DFT results

formula  symmetry  case  method  remark  result
Ge(100)-(2×1), with one Br on each dimer atom  -  etch step (*Ge)2(*GeBr)GeBr + HBr(g) → (*Ge)2GeBr2 + *GeHBr (HBr breaking the Ge-Ge dimer bond), 1.28 nm² cell  HSE06-D3(BJ)//r2SCAN+rVV10  its k-points omit Γ, so the gap may be too wide  computed thin-slab bandgap (before the etch step, surface states included) 1.64 eV; E_HOMO (slab, before reaction, vs. vacuum) -6.29 eV; vacuum-aligned LUMO level of the starting slab -4.66 eV; computed gap between the highest occupied and lowest unoccupied levels of the thin slab at the TS, including surface states 1.20 eV; computed E_gap (thin slab, incl. surface states, products adsorbed) 1.62 eV
quartz (silica)  P3_221, No. 154  vacancy–H complex (V_{O}–H_{i}), charge state -1, C1 symmetry  HSE06 at r2SCAN's lattice  -  hydrogen–silicon bond distance in the defect center 1.524 Å
H-capped Si(111) (every first-layer Si bearing a single H)  -  ordered monolayer of the alkyne C12H5F17 (Si-H* + R-C≡CH → Si-CH=CHR*, R = 1H,1H,2H,2H-perfluorodecyl)  BEEF-vdW on rev-vdW-DF2 geometries  this kind of calculation missed its lab check  energetically most favorable coverage on a per-molecule basis (out of 2.23, 2.61 and 3.13) 3.13 molecules/nm²
gas-phase reaction InMe2(NHEt) → InMe2(NH2) + C2H4  -  -  transition-state theory on r2SCAN-D4//PBE0-D3(BJ)  not checked against measurements  log10 of the HPL rate constant k∞ in s⁻¹ at 200 °C -14.3; log10 of the HPL rate constant k∞ in s⁻¹ at 300 °C -9.5; log10 of the HPL rate constant k∞ in s⁻¹ at 400 °C -6.1
Si(CH3)2(ads) → SiCH3(ads) + CH3(ads) on Al-terminated theta-CuAl2(001)  -  -  rev-vdW-DF2  not checked against measurements  energy change of the surface reaction, each species adsorbed on its own 0.06 eV
aqueous [Bi(NH3)3(H2O)3]³⁺  -  roughly octahedral, singlet  ωB97M-V/SMD//B3LYP-D4 with no outer waters  -  Wiberg bond order of the Bi–NH3 bond 0.49; WBI_min(Bi–OH2) 0.18; Bi–H₂O Wiberg bond order (highest value) 0.19
cubic gallium arsenide (GaAs)  F-43m, No. 216  substitutional Zr on the Ga site at the (111) extrinsic stacking fault, q = +1, with respect to the same defect in the bulk on the polar fault's low-energy side  r2SCAN (VASP)  not checked against measurements; uncertain by about 0.005 eV from the potential step across the fault  E_site (cubic stacking, 1.2 Å from the fault midplane toward the anion face) -0.100 eV; segregation energy in a hexagonally stacked layer 2.0 Å from the fault centre towards the cation face -0.088 eV; segregation energy E_seg (negative if favourable) in locally hexagonal stacking, 4.5 Å from the fault centre on the anion-face side -0.092 eV; site energy at 5.3 Å from the fault center toward the cation face (cubic stacking) -0.089 eV; site energy at 8.6 Å from the fault center toward the cation face (cubic stacking) -0.002 eV
O vacancy close to the interface of a HfO2/SiO2 gate stack on Si0.75Ge0.25(001) biaxially strained to match Si  -  2.2 Å into the amorphous SiO2 from interface 1, the upper (001) face of Si0.75Ge0.25 against SiO2, at a site bonded to 2 Si  HISS  one site in one model; not converged with the cell's size; the same calculation in HSE06 missed its lab check  defect effective U parameter centered on charge state +1 -0.05 eV
amorphous In-Ga-Zn-O (In:Ga:Zn = 1:3:6)  -  O atom (bonded to 1 Ga and 3 Zn; 3.48 Å from the defect) at interstitial H (charge +1; as a hydroxyl; nearest metals Ga at 2.4 Å, Zn at 2.4 Å, Ga at 2.6 Å, In at 2.9 Å and Ga at 3.1 Å)  LAK on r2SCAN geometries  such values missed their lab check; a learned potential made the glass  NQCC C_Q for ¹⁷O -1.85 MHz
orthorhombic CaGe2Li  Pnma, No. 62  r2SCAN cell and atomic positions, with c > a > b  DFT-HSE06  -  Sharvin conductance per unit area through the (001) plane 0.188 ×10¹⁵ S/m²; Sharvin conductance per unit area through the (100) plane 0.206 ×10¹⁵ S/m²; Sharvin conductance per unit area through the (010) plane 0.332 ×10¹⁵ S/m²; Sharvin conductance per unit area through the (110) plane 0.331 ×10¹⁵ S/m²; Sharvin conductance per unit area through the (101) plane 0.193 ×10¹⁵ S/m²; Sharvin conductance per unit area through the (011) plane 0.323 ×10¹⁵ S/m²
the reaction Ni(CH2CHCH2)Cp(g) + SiH2I2(g) → NiSi(s) + 8/5 CpH(g) + 1/5 H2(g) + 2 HI(g)  -  -  ωB97M(2) with measured sublimation enthalpies and rev-vdW-DF2's formation energy of the solid  the same calculation in ωB97M-V missed its lab check  ΔH(298 K) of reaction 1.20 eV
EtNH2 adsorbed on β-Si3N4(0001) with 6.0 NH2 and 6.0 NH per nm²  -  undissociated, 0.67 molecules/nm²  ωB97M-V//r2SCAN+rVV10  not checked against measurements  adsorption energy E_ads (negative = exothermic) -0.40 eV
HfO2  Pca21  N on O's site next to a vacancy of O, charge 0, spin 1/2, on the O site with 3 Hf at a mean 2.10 Å and the O site with 4 Hf at a mean 2.18 Å, about C1 symmetry, nucleus: N with 4 Hf at 2.07 to 2.21 Å, part of the defect, 4.47 Å from the atom with the most spin  r2SCAN on HSE06 geometries  the electron may be partly the host's own; in a test radical the isotropic part was over 25% off the all-electron value  isotropic hyperfine parameter A_iso of ¹⁴N 6.19 MHz; dipolar hyperfine coupling T of ¹⁴N (A∥ = A_iso + 2T) 2.09 MHz
theta-aluminum oxide  C2/m, No. 12  Si–H complex (Si_{Al}–H_{i}), ground-state configuration in each charge state  DFT-HSE06  not checked against measurements  ΔEf (q = 0) at a hydrostatic volume change ΔV/V0 = -1.5% 25 meV; ΔEf (q = 0) at a hydrostatic volume change ΔV/V0 = +1.5% -22 meV; formation enthalpy change of the defect in charge state 0 with -2% equibiaxial strain in the (001) plane -9 meV; formation enthalpy change of the defect in charge state 0 with +2% equibiaxial strain in the (001) plane 37 meV; ΔE^f (q = 0, σ ∥ [100], ε = -1%) 49 meV; ΔE^f (q = 0, σ ∥ [100], ε = +1%) -43 meV
SiH4* decomposition to SiH3* and H* on the (0001) face of ruthenium carrying 1.9 acetylacetonate groups per square nanometer  -  1.59 nm² cell, acac: acetylacetonate  harmonic transition-state theory on rev-vdW-DF2  this method missed its lab check on clean surfaces' barriers; a bond is so stretched that an adsorbate may be little more than its pieces; may be too fast, as any rise to the separated fragments isn't counted  common logarithm of the rate constant of the back reaction in s⁻¹ per site, at 300 °C and unit coverages 9.3
reaction Ti(OH)3(NHTi(OH)3) + NH3 = 2 Ti(OH)3(NH2) in aqueous medium  -  undissociated species, c = 1 mol/L, pure H2O as implicit solvent only  LC-ωPBE-D3(BJ)/SMD//B3LYP-D4  checked against only a few measurements  change in Gibbs energy on reaction at 25 °C -65.0 kJ mol⁻¹